First-principles data

Hf2Zr2CN3 (space group Pmmm) by PBEsol -> ρ(300 K) 13 μΩ cm